Simulation summary

With r²SCAN+D3(BJ)+SOC, we obtain for the (010) CdHg2S3 surface [#9] (thickness t = 18.6 Å) (remark: doubtful: it includes the strain energy of another functional's geometry) a specific surface energy of 0.47 J m-2.
With DFT (PBEsol), we obtain for the (010) Ag2Al4Cu3Ti surface [#8] (thickness t = 4.1 Å) a specific surface energy of 1.28 J m-2.
With SevenNet-l3i5+D3(BJ) (machine-learned potential), we obtain for the (10-11) surface of CaHfO3 [R-3] (9.1 Å film) a specific surface energy of 1.54 J m-2.
With hybrid DFT (HSE06), we obtain for the (010) GeN2Sr6 surface [#12] (thickness t = 10.5 Å) (remark: doubtful: it includes the strain energy of another functional's geometry) a specific surface energy of 0.41 J m-2.
Calculations on the (100) surface of In4GaN5 [Imm2] (5.2 Å film) with SOGGA (remark: doubtful: it includes the strain energy of another functional's geometry) yield a specific surface energy of 1.56 J m-2.
With DFT (r2SCAN), we obtain for the (11-20) AsC2Hf4Te surface [#187] (thickness t = 3.4 Å) a specific surface energy of 1.40 J m-2.
Calculations on the (100) surface of Sr2GaSbP [P21/m] (7.0 Å film) with DFT (r2SCAN) yield a specific surface energy of 0.35 J m-2.
Calculations on the (001) AgBaI3 surface [#12] (thickness t = 15.2 Å) with DFT (r2SCAN) yield a specific surface energy of 0.18 J m-2.
Calculations on the (10-10) AlInLa2Pd4 surface [#164] (thickness t = 11.7 Å) with PET-OMat-S (machine-learned potential) yield a specific surface energy of 1.17 J m-2.
With DFT (PBEsol), we obtain for the (110) Mo4Ta5 surface [#139] (thickness t = 20.4 Å) a specific surface energy of 2.85 J m-2.
Calculations on the (010) AgAl2MgSr surface [#44] (thickness t = 6.8 Å) with hybrid DFT (HSE06) (remark: doubtful: it includes the strain energy of another functional's geometry) yield a specific surface energy of 0.88 J m-2.
With DFT (PBEsol), we obtain for the (11-20) surface of Pb4CdS3Se2 [R3m] (8.3 Å film) a specific surface energy of 0.33 J m-2.